Simulation summary

1. Pb2GeSi (I212121): MS1 (remark: doubtful: it includes the strain energy of another functional's geometry) formation energy per atom 0.31 eV per atom
2. MgFeGa (I4mm): SevenNet-0 (machine-learned potential) (remark: not the ground state) elastic constant C$_{44}$ 53.62 GPa, Poisson's ratio (Hill) 0.318
3. Ba$_{2}$PdH$_{4}$ (barium palladium hydride) (I4/mmm): HSE06 hybrid DFT (remark: without LO-TO splitting) highest phonon wavenumber at q = 0 (without LO–TO splitting) 1741 1/cm
4. TiMoC (titanium molybdenum carbide) (P31m): DFT (PBEsol) wavenumber of the lowest-lying optical phonon at the Brillouin zone centre (negative if imaginary) 155.9 1/cm, basal-plane ρ$_{e}$-ph at 300 K 77.45 μΩ cm, c-axis ρ$_{e}$-ph at 300 K 140.0 μΩ cm, electron-phonon mass enhancement parameter λ 0.594, electron mean free path (EMFP) at 300 K 2.668 nm